tetragonal ordered Rb0.5Li0.5Cl (space group P4/nmm), neutral Cl_i, 32-atom simulation cell, with respect to the elemental phases
functional: vdW-DF-C09
remark: doubtful: it includes the strain energy of another functional's geometry
defect formation energy: 0.51 eV

stannite ZnCu2SiS4 (space group I-42m), Cl_S, site fraction 1/16
functional: HSE06
remark: doubtful
substitution energy: 2.16 eV